* TiNb3Te6 [P6_322]: r2SCAN computed band gap Eg 0.00 eV
* ScAlTiO5 [P4/nmm]: r2SCAN formation energy per atom -3.23 eV/atom
* OsSe6 [P-3]: r²SCAN+rVV10 formation energy per atom 0.01 eV/atom
* MnGeSi2N5 [Cm]: r²SCAN+rVV10 V/N 9.8 Å^3/atom
* MgPt [P213], (100) surface: r2SCAN specific surface energy 1.22 J m-2
* Ga5TiO4 [C2/m]: r2SCAN V/N 14.5 Å^3/atom
* Li3In3Sn5 [R3m], (10-14) surface: r²SCAN+rVV10 specific surface energy 0.65 J m-2
* Ni2SiO5 [C2/m]: r²SCAN+U V/N 10.6 Å^3/atom
* ZrGe7 [Pmma]: r2SCAN V/N 23.6 Å^3/atom
* Ti2TaN2 [Cmce]: r2SCAN computed band gap Eg 0.00 eV
* Na2MgS2 [Ibam]: r²SCANh (remark: the crystal is unstable) width of the stable potential window against sodium 1.22 V
* Y2Be2ZrO7 [P-42_1m]: r2SCAN magnetic moment per atom 0.00 Bohr magnetons per atom
* Cs4(CN)I3 [Cm]: r2SCAN formation energy per atom -1.31 eV/atom
* PdGaF7 [C2]: r²SCAN+rVV10 computed band gap Eg 1.33 eV
* FeCrTe5 [P21/c]: r²SCAN+rVV10 V/N 26.3 Å^3/atom
* AlMo2N5 [P-1]: r2SCAN site magnetic moment (max.) 1.11 μB, saturation magnetic polarisation Js 0.00 T, unsigned degree of spin polarisation at EF 0.00 %
* HgCo4Te4 [I4/mmm]: r²SCAN+rVV10 compression modulus 28 GPa
* (110) MgAl2O4 surface [I-42d]: r2SCAN specific surface energy 1.49 J m-2 [expt.: MgAl2O4 (spinel, Fd-3m): mean surface energy = 1.8 J/m² (surface enthalpy, average over faces, derived indirectly, oxide melt solution calorimetry)]
* Ga3VO6 [R3]: r²SCAN+U formation energy per atom -2.23 eV/atom
* CuMgNiCoSe4 [P4/nmm]: r²SCAN+rVV10 mass density 6.22 g/cm³, energy above the lowest-energy combination of other phases 151 meV/atom, cohesive energy (E_coh) 3.80 eV/atom, D(EF) 0.31 per eV per atom
* SrLuAgTe3 [P2_1/m]: r²SCAN+rVV10 formation energy per atom -1.37 eV/atom
* CoTi2WN5 [Cmc2_1]: r2SCAN V/N 11.2 Å^3/atom
* Co4Ni8Zn3Ga [Pm-3m]: r2SCAN mass density 8.87 g/cm³, cohesive energy (E_coh) 4.04 eV/atom, D(EF) 0.571 per eV per atom
* Co3Ni4Pd [R-3m], double counting: fixed, bands: r2scan, kelvin: 600: r²SCAN+DMFT at 600 K with a fixed double counting, paramagnetic computed paramagnetic-phase band gap from dynamical mean-field theory 0.0 eV, largest PM-state long-lived site magnetic moment along one axis calculated with DMFT 0.99 μB, largest equal-time local moment ⟨m_z²⟩^(1/2) from dynamical mean-field theory (DMFT) 1.66 μB
* AlVSeS3 [P3m1]: r²SCAN+rVV10 formation energy per atom -0.87 eV/atom
* Mg2Co2H [P4/mmm]: r2SCAN magnetic moment per atom 0.00 Bohr magnetons per atom
* La3Mn2N6 [I4/mmm]: r2SCAN site magnetic moment (max.) 2.20 μB, saturation magnetic polarisation Js 0.00 T, unsigned degree of spin polarisation at EF 0.00 %, ferromagnetic stabilization energy relative to the lowest competing magnetic order -11 meV per magnetic atom
* Ba2Sr2MnFeTaWO12 [R3]: r2SCAN (remark: not an altermagnet) transport spin polarization for the optimal current direction 0.00 %, maximum altermagnetic splitting ΔE_max 0.00 eV, avg. altermagnetic splitting ΔE_avg 0.000 eV
* CrBi3As [C2/m]: r²SCAN+rVV10 site magnetic moment (max.) 3.03 μB, saturation magnetic polarisation Js 0.00 T, unsigned degree of spin polarisation at EF 6 %, ferromagnetic stabilization energy relative to the lowest competing magnetic order -120 meV per magnetic atom
* Be4Ni3Al5O16 [P1]: r²SCAN+U formation energy per atom -2.63 eV/atom
* LiNb24O24 [Pm-3m], spin polarisation off: r2SCAN computed band gap Eg 0.00 eV
* Ru2VO6 [Pc]: r²SCAN+U site magnetic moment (max.) 0.72 μB, saturation magnetic polarisation Js 0.00 T